Simulation summary

TiSi2 (titanium disilicide) (Cmcm), Zr diffusing by the vacancy mechanism, on the Ti site, paired with a V_Ti, axes a < c < b by optB86b-vdW on r2SCAN geometries (remark: not checked against measurements; an upper bound; activation energies built on it missed their lab check) -> migration barrier (along [001]) 5.35 eV, upper bound on the migration barrier (within the (010) plane) 6.00 eV, upper bound on the migration barrier (in all three dimensions) 7.09 eV, top of the highest hop in which the guest moves (above the lowest guest-vacancy pair) 4.06 eV
O_i in a-In-Ga-O (In:Ga = 1:2), relative to (1/2)O2 with E_F at the CB minimum, site whose relaxed q = 0 state is a peroxy group, bonds in Å: first O to Ga 1.93 and In 2.58, second O to In 2.09 and 2.22 by HISS (remark: a learned potential made the glass; not checked against measurements, and a related check on crystals missed; a single hole may be bound too weakly; one site in one model) -> formation energy (charge -1) -0.17 eV
Y replacing Al in amorphous Al2O3 between ruthenium (0001) electrodes, N = 10.5×10¹³ cm⁻², 2.4 Å from the electrode's outermost plane at interface 1, site with 3 O and 2 Ru bonds by PBEsol (remark: one site in one model; not checked against measurements) -> formation energy at the electrode's Fermi level (against hcp Y and fcc Al) -0.36 eV
gas-phase protolysis Nb((CH3)3CN)(N(CH3)2)3 + CH3CH(CH3)OH → Nb(CH3CH(CH3)O)((CH3)3CN)(N(CH3)2)2 + HN(CH3)2 by transition-state theory with Eckart tunneling on ωB97M-V//ωB97X-D3(BJ) (remark: this method missed its lab check on rates; overstated, as the saddle lies below the reactants) -> log10 of the rate constant in cm³ molecule⁻¹ s⁻¹ (100 °C, high-pressure limit) -12.7, log10 of the rate constant in cm³ molecule⁻¹ s⁻¹ (200 °C, high-pressure limit) -13.5, log10 of the rate constant in cm³ molecule⁻¹ s⁻¹ (300 °C, high-pressure limit) -13.9, log10 of the rate constant in cm³ molecule⁻¹ s⁻¹ (400 °C, high-pressure limit) -14.2
polar o-phase HfO2 (Pca2_1) doped with Mg on 3.12% of cation sites, with 1.56% of the O sites vacant for charge compensation and a further 3.12% vacant uncompensated, stress-free, one Hf31MgO61 SQS, monodomain, 1 = long axis, 3 = polarization direction with fluorite as the nonpolar reference by PBEsol (remark: not checked against measurements) -> elastic constant C11 361 GPa, elastic constant C22 369 GPa, elastic constant C33 364 GPa, elastic constant C23 126 GPa, elastic constant C13 114 GPa, elastic constant C12 144 GPa
interstitial nitrogen near the interface between amorphous HfO2 and the underlying amorphous InGaZn4O7, 0.6 Å into the amorphous HfO2 from interface 2, bonded to 3 O at charge +5, bonded to 1 Hf + 1 In + 1 O + 1 Zn at charge -1, Fermi level at the VBM of amorphous InGaZn4O7, against N2 molecules by HSE06 (remark: one site in one model; includes a wider rearrangement of the stack; the defect moves or rebonds away from this site; not converged with the cell's size; not checked against measurements) -> formation energy (charge -1) 6.21 eV
amorphous In-Zn oxide (In:Zn = 1:2), O atom (of a hydroxyl; neighbours Zn at 2.05 Å (which has 4 O), Zn at 2.23 Å (4 O), In at 2.29 Å (6 O), Zn at 2.44 Å (5 O); H at 0.972 Å; 0.97 Å from the defect) at interstitial H (charge +1; as a hydroxyl; nearest metals Zn at 2.4 Å, Zn at 2.6 Å, Zn at 2.6 Å, In at 2.7 Å and Zn at 2.8 Å), 1 eV broadening, energy scale calibrated to ZnO's measured peak by LAK with a full core hole on r2SCAN geometries (remark: such values missed their lab check; a learned potential made the glass) -> onset of the O K-edge absorption (where the cross-section reaches 0.25 Mb) 533.51 eV, centroid of the O K-edge absorption (over 528 to 548 eV) 539.10 eV, peak energy of the O K-edge absorption (1st of 2 peaks) 537.2 eV, peak energy of the O K-edge absorption (2nd of 2 peaks) 543.9 eV
Ar at the Σ3 (111)[1-10] symmetric tilt grain boundary in bcc Mo, one solute atom per 0.69 nm² by RPBE (remark: the same calculation in r2SCAN missed its lab check) -> segregation energy from a substitutional site in bulk Mo (negative if bound) (most stable site) -1.64 eV
product complex for the gas-phase protonolysis reaction TaH3Cl2 + H2 → TaH4Cl + HCl, S = 0 by ωB97X-D3(BJ) -> entropy at 298 K and 1 bar relative to the separated reactants -99.2 J/(mol K), total Hirshfeld charge on the first reactant's atoms -0.01 e
an O vacancy with added H near the interface of amorphous La2O3 on amorphous SiO2, 0.5 Å into the amorphous La2O3 from interface 1 by r2SCAN (remark: one site in one model; includes a wider rearrangement of the stack; not checked against measurements) -> binding energy (positive if bound) relative to a free H atom (charge 0 before and after) 1.91 eV, binding energy (positive if bound) relative to a free H atom (Fermi level at the CBM of amorphous La2O3) 3.17 eV
clean Si(100)-p(2×2) with buckled dimers, one impact of a neutral 50 eV Kr atom, target at 0 K, bombarded at normal incidence, line of incidence 1.79 Å from Si in the surface plane and 0.84 Å from Si 1.4 Å beneath it, depth zero at the highest host atom, negative on the vacuum side by r2SCAN molecular dynamics (remark: one trajectory, not a mean) -> gain in potential energy (at 1.2 fs) 0.00 eV, gain in potential energy (at 7.3 fs) 0.12 eV, gain in potential energy (at 13.3 fs) 0.64 eV, gain in potential energy (at 19.5 fs) 2.08 eV, gain in potential energy (at 25.7 fs) 5.00 eV, gain in potential energy (at 32.3 fs) 9.23 eV
diamond-cubic germanium, S–vacancy pair, at the measured lattice, charge -1, spin 1/2, about Cs symmetry, nucleus: Ge with 3 Ge at 2.48 to 2.53 Å, with the most spin, mean of 2 alike by HSE06 (remark: probably depends on the cell's size; sensitive to the k-mesh) -> net spin on the atom (in its Voronoi cell) 0.170 electrons, net s spin on the atom (in its PAW sphere) 0.050 electrons, net p spin on the atom (in its PAW sphere) 0.062 electrons
α-gallium nitride, F in an interstitial position neighboring substitutional In on the Ga site, charge 0, spin 1/2, about C1 symmetry, nucleus: N with 4 Ga at 1.93 to 1.95 Å, 2.77 Å from the atom with the most spin by DD-PBE0 on HSE06 geometries (remark: this charge is never the stable one) -> isotropic ¹⁴N hyperfine coupling a 8.61 MHz, axial ¹⁴N hyperfine coupling b (A∥ = a + 2b) 2.73 MHz, quadrupole coupling eQVzz/h of ¹⁴N -0.34 MHz, net spin on the atom (in its Voronoi cell) 0.049 electrons
amorphous indium-gallium oxide (1:5 In:Ga), O atom (of those within 4 Å) whose 1s level changes most at an O vacancy holding two H (charge 0) by LAK on r2SCAN geometries (remark: such values missed their lab check; a learned potential made the glass; some sites include a lasting rearrangement of the glass) -> size of the quadrupole coupling C_Q of ¹⁷O (mean over 8 sites) 3.58 MHz, size of the quadrupole coupling C_Q of ¹⁷O (lowest of 8 sites) 1.70 MHz, size of the quadrupole coupling C_Q of ¹⁷O (highest of 8 sites) 5.10 MHz, scatter (1σ) of the size of the quadrupole coupling C_Q of ¹⁷O (over 8 sites) 1.38 MHz
amorphous InGaZnO4 with 6.9 OH/nm², band of the bend of OH bonded to Ga and In (mixed with the Ga-O stretch of OH bonded to Ga and In; the lower in wavenumber of 2 such; one mode per cell) at the reacting site after the step O-MoO2Cl* + H2O → O-MoO2(OH)* + HCl (earlier: MoO2Cl2 binds at O-H and loses Cl as HCl), cell area 1.2 nm² by r2SCAN+rVV10 (remark: one small patch, and a learned potential made the glass; the product may have lower forms) -> share of the named motion in the band 80 %
LaF3 (0001) surface, ligand transfer F* + SiFCl3 → Cl* + SiF2Cl2, which hands Cl to a top La atom (originally bonded to 9 F), 1.33 nm² surface cell by r2SCAN+rVV10 (remark: other bonds change too) -> length of the new Cl-La bond in the product 2.92 Å
ZrCp(NMe2)3 adsorbed on bare hexagonal La2O3(0001), associative (non-dissociative) adsorption at 0.83 nm⁻² by ωB97M-V//r2SCAN+rVV10 (remark: not checked against measurements) -> adsorption energy (negative if bound) -2.45 eV
an As dangling bond (backed by one As, one Ga and one In) near the interface of Al2O3 on As-terminated In0.5Ga0.5As(001), 1.3 Å into the In0.5Ga0.5As from interface 1, the upper As-terminated (001) face of In0.5Ga0.5As against Al2O3, total charge 0, reaction: As-H → bare As + H on a nearby anion by RPBE + transition-state theory with a kT/h prefactor (remark: one path at one site in one model; not checked against measurements) -> log10 of the zero-point-corrected forward rate per second (at 125 °C) -4.3, log10 of the zero-point-corrected forward rate per second (at 400 °C) 2.9
the reaction CH3CH2I* → CH2CH2I* + H* on Ir(111) precovered with 7.8 CO per nm², 1.03 nm² cell by rev-vdW-DF2 (remark: this method missed its lab check on clean surfaces' barriers; the barrier may be too high, as the path starts above the reactants' lowest state; the layer rearranges into a higher form than its reference, and a lower one may exist) -> energy of the transition state relative to the gas-phase reactant 0.86 eV, energy of the transition state less that on the clean surface, both relative to the gas 1.82 eV
alpha-cristobalite SiO2 (101) surface carrying 4.9 × 10¹⁴ single silanols/cm², band of the twist of CH2 bonded to C and O (the higher in wavenumber of 2 such; one mode per cell) at the reacting site after the step O-HfCl3* + glycol → O-HfCl2(OCH2CH2OH)* + HCl (earlier: HfCl4 binds at O-H and loses Cl as HCl), cell area 1.6 nm² by rev-vdW-DF2 (remark: not checked against measurements; the product may have lower forms) -> infrared intensity (per cell, field normal to the surface) 3.8 km/mol
pre-reaction complex of the gas-phase oxidative addition Ni(CO)3 + PH3 → NiH(PH2)(CO)3, S = 0 by PW6B95-D3(BJ)//ωB97X-D3(BJ) (ωB97X-V for some structures) (remark: not checked against measurements) -> enthalpy at 298 K relative to the separated reactants -75.1 kJ/mol
elementary step CH3C(C)CH2* → CH2C(C)CH2* + H* on D0₂₃-type ZrAl3(110) with Al termination by r2SCAN+rVV10//rev-vdW-DF2 (remark: the same calculation in rev-vdW-DF2 missed its lab check) -> activation barrier from the adsorbed reactant 1.13 eV
amorphous indium-gallium oxide (1:1 In:Ga), Ga atom (neighbours O at 1.82, 1.89 and 1.93 Å; H at 1.56 Å; nearest metal Ga at 2.88 Å; 1.56 Å from the defect) at an O vacancy with one H 3.0 Å away (charge +1; as H on metal; the missing O was bonded to 2 In and 2 Ga; the metals nearest to the vacant site are In at 2.2 Å, Ga at 2.4 Å, Ga at 2.4 Å, In at 2.8 Å and Ga at 3.4 Å) by r2SCAN ΔSCF (remark: not checked against measurements; a learned potential made the glass; without the cell's charged background, about 0.2 eV higher per unit of positive charge) -> core-level Ga 2p binding-energy shift (relative to its element's mean in the defect-free film) -0.14 eV
the reaction Ru(PhEt)(chd)(g) → Ru(s) + PhEt(g) + chd(g), PhEt: ethylbenzene, chd: 1,3-cyclohexadiene by RPBE//rev-vdW-DF2 (remark: this method missed its lab check, putting depositions too far uphill) -> electronic reaction energy -1.13 eV, reaction free energy with each gas at 1 bar (200 °C) -2.07 eV, reaction free energy with each gas at 1 bar (300 °C) -2.26 eV, reaction free energy with each gas at 1 bar (400 °C) -2.44 eV
Mo at the Σ9 (114)[1-10] symmetric tilt grain boundary in fcc Rh, most stable site, one solute atom per 1.23 nm² by r2SCAN -> shortest Mo-Rh distance from the solute 2.55 Å, Bader charge of the Mo solute 1.08 e, Voronoi volume of the Mo solute 13.9 Å³
Hf(NH2)Br2/HfN(100) with mixed Hf/N termination by optB88-vdW//rev-vdW-DF2 (remark: the same calculation in rev-vdW-DF2 missed its lab check) -> formation energy (against Hf(s), HBr(g), NH3(g) and H2(g)) -6.31 eV
amorphous mixed oxide of indium, gallium and zinc in the atomic proportions 1:1:2, 13 non-hydroxyl O atoms (those within 4 Å of the defect) at interstitial H (charge +1; as a hydroxyl; nearest metals Ga at 2.4 Å, Zn at 2.5 Å, Ga at 2.7 Å, Zn at 2.8 Å and In at 2.9 Å) by r2SCAN (remark: not checked against measurements; a learned potential made the glass; without the cell's charged background, about 0.2 eV higher per unit of positive charge) -> mean initial-state O 1s binding-energy shift (relative to the same atoms without the defect) 0.19 eV
monoclinic gallium oxide, Ga vacancy neighboring substitutional Ca on the Ga site, on Ga bonded to 4 O at 1.84 Å on average and Ga bonded to 6 O at 2.00 Å on average, magnetization 2 μB per cell at charge 0 and 1 μB per cell at charge -1 by DD-r2SCAN (remark: the same atoms are lower as another defect) -> transition level above valence band (0/-1) 2.52 eV, transition level below conduction band (0/-1) 3.02 eV
SiO2 on the polar faces of 4H-SiC, interstitial C (charge +2; 6.8 Å into the 4H-SiC from the interface at the Si face (0001) of 4H-SiC; nearest its centre are C at 0.0 Å, C at 1.3 Å and Si at 1.9 Å) in a stack by PBEsol on HSE06 geometries (remark: atoms' shifts narrowly missed their lab check; one small model of the interface) -> initial-state C 1s binding-energy shift caused by the defect (one atom 3.1 Å from the defect's centre, the lower in value of 2 sorts there) 0.88 eV, initial-state C 1s binding-energy shift caused by the defect (mean over 2 atoms 3.1 Å from the defect's centre, the higher in value of 2 sorts there) 0.95 eV, initial-state Si 2p binding-energy shift caused by the defect (mean over 2 atoms 3.1 Å from the defect's centre) 0.71 eV, initial-state C 1s binding-energy shift caused by the defect (one atom 3.2 Å from the defect's centre) 1.04 eV, initial-state Si 2p binding-energy shift caused by the defect (one atom 3.5 Å from the defect's centre) 0.70 eV
monolayer HfSe2 on a polar monolayer of CuBiP2Se6, √3×√3 on 1×1 cells, rotated by 30°, the polar layer strained to fit, the polar layer's dipole towards HfSe2, which lies on its side with the Cu by rev-vdW-DF2 (remark: not checked against measurements; sensitive to the choice of valence shells) -> interlayer binding energy 19.14 meV/Å², interlayer spacing between the facing atomic planes 3.110 Å
MgO (Fm-3m), Tc on Mg's site, charge +1, spin 1, about D4h symmetry, nucleus: Mg with 6 O at 2.07 to 2.14 Å, 3.02 Å from the atom with the most spin, mean of 8 alike by r2SCAN on HSE06 geometries -> quadrupole coupling eQVzz/h of ²⁵Mg -1.44 MHz, net spin on the atom (in its Voronoi cell) 0.002 electrons
one F atom replacing one O atom in amorphous In-Ga oxide (In:Ga atomic ratio 2:1), site mean by DD-PBE0 + transition-state theory with r2SCAN prefactors (remark: a learned potential made the glass; not checked against measurements; a lower hop is often missed; one hop doesn't show how mobile it is) -> log10 of the lowest-barrier hop's rate per second (charge +1, F moves to another place, at 100 °C) -5.8, log10 of the lowest-barrier hop's rate per second (charge +1, F moves to another place, at 250 °C) -0.3, log10 of the lowest-barrier hop's rate per second (charge +1, F moves to another place, at 400 °C) 2.7